DFT results

Formula & System & Functional & Remark & Result \\
\hline
water-induced splitting of the Si–N linkage of Si(NH2)2F-NHSiH3 (a molecular model of silicon nitride) in aqueous media & 3 further explicit waters, in pure water, associative path & DLPNO-CCSD(T)/CBS//B3LYP-D4 plus ωB97M-V/SMD solvation & this method missed its lab check & Gibbs energy of the third intermediate relative to the separated reactants (adduct, 25 °C) 33.3 kJ/mol; Gibbs energy of the fourth intermediate relative to the separated reactants (adduct, 25 °C) 9.2 kJ/mol; Gibbs energy of the product complex relative to the separated reactants (25 °C) -55.2 kJ/mol \\
electron-impact cracking of ZrF(NH2) gas to Zr(NH2)⁺ + F + 2e⁻ & - & PBE0-D3(BJ)//ωB97X-D3(BJ) & not checked against measurements; a ground state's spin is unsure & thermochemical threshold energy at 0 K 12.61 eV \\
hydroxylated (101) surface of α-cristobalite SiO2, 4.9 OH nm⁻², all single silanols & reaction O-SiH2(NEt2)* → O-SiH2(NHEt)* + CH2=CH2 (alkene elimination; following O-H* + SiH2(NEt2)2 → O-SiH2(NEt2)* + HNEt2; the grafted Si is bonded to one O of the surface), 1.63 nm² cell & HSE06-D3(BJ)//r2SCAN+rVV10 & not checked against measurements & activation barrier 2.23 eV; reverse barrier (from the adsorbed products) 1.32 eV \\
unimolecular decomposition of ClOF(g) to ClO(g) and F(g) & - & PBE0-D3(BJ)//ωB97X-D3(BJ) & not checked against measurements & bond dissociation energy at 0 K 1.51 eV \\
the gas-phase reaction YCl2(OiPr) → YCl2 + OiPr & - & PBE0-D3(BJ) & not checked against measurements & bond dissociation enthalpy at 298 K 478.2 kJ/mol; reaction entropy at 298 K and 1 bar 158 J/(mol K) \\
addition channel of the gas-phase MoO2Br2 + BH3 reaction leading to MoH(O)(BH2O)Br2 & - & transition-state theory with Eckart tunneling on ωB97M-V//ωB97X-D3(BJ) & not checked against measurements; in ωB97M-V at 300 °C it's limited by collisions, so only an upper bound; overstated, as the saddle lies below the reactants; may be far slower at low pressure & log10 of the reaction probability per collision (100 °C, high-pressure limit) 0.0; log10 of the reaction probability per collision (200 °C, high-pressure limit) 0.0; log10 of the reaction probability per collision (300 °C, high-pressure limit) 0.0; log10 of the reaction probability per collision (400 °C, high-pressure limit) -0.2 \\
amorphous InGaZnO4 (a-InGaZnO4) & O atom (bonded to 1 In, 1 Ga and 2 Zn; 3.22 Å from the defect) at an O vacancy (charge 0; the missing O was bonded to 2 In and 2 Ga; nearest metals In at 1.6 Å, Ga at 2.0 Å, Ga at 2.4 Å, In at 2.6 Å and Zn at 2.9 Å) & DFT (r2SCAN) & not checked against measurements; a learned potential made the glass; with the core hole its sign may differ & initial-state O 1s binding-energy shift (relative to its element's mean in the defect-free film) 0.27 eV; initial-state O 1s binding-energy shift (relative to the same atom without the defect) 0.07 eV \\
the gas-phase reaction HN(CH3)2 + cyclo[CH2SiH2CH2SiH2] → CH3N(CH3)SiH2CH2SiH2CH3 & second reactant: a molecular model of a carbosilane ring of two Si; surface modeled: a low-k organosilicate & PBE0-D3(BJ)//ωB97X-D3(BJ) & not checked against measurements & reaction enthalpy at 298 K -131.2 kJ/mol \\